Within r2SCAN meta-GGA, LaZnSbO (P4/nmm) is found to have a conduction-band effective mass of 0.19 m_e.
Y$_2$AgAuSe$_4$ (P$\bar{6}$m2) was studied in r2SCAN+rVV10, where its conduction-band effective mass equals 0.49 m_e.
VO$_2$ (vanadium dioxide) (P4/ncc) was studied in r2SCAN+U, where its conduction-band effective mass equals 4.20 m_e.
C$_{20}$H$_{22}$MnN$_{12}$O$_4$ (P$\bar{1}$) was studied in r2SCAN+rVV10, where its conduction-band effective mass equals 2.90 m_e.
Within r2SCAN meta-GGA, NaNb3Te4O16 (P21/m) is found to have a conduction-band effective mass of 1.70 m_e.
AcAg$_2$O$_4$ (C2/c) was studied in r2SCAN meta-GGA, where its conduction-band effective mass equals 2.60 m_e.
Li$_4$SrAs$_2$ (R$\bar{3}$m) was studied in r2SCAN meta-GGA, where its conduction-band effective mass equals 0.43 m_e.
Within r2SCAN meta-GGA, CuGeF$_6$ (P2$_1$/c) is found to have a conduction-band effective mass of 12.00 m_e.